Calculated properties

Task: estimate the PBEsol result for Rb2KV3Cl18 (Imm2).
Answer: excess enthalpy over a mechanical mixture of F-43m KVCl6 and F-43m RbVCl6 0.014 meV atom⁻¹